First-principles data

* crystal of WS2 with tantalum doping of 10^20.7 per cm³, thermally annealed at 425 °C following 600 °C growth at anion share 0.3 under hydrogen at 10^−3.5 bar: VASP (PBEsol) (remark: hydrogen from H2 or its compound with the anion, whichever gives it the lower chemical potential; an upper limit) log10 of the compensating charge concentration in cm⁻³ 12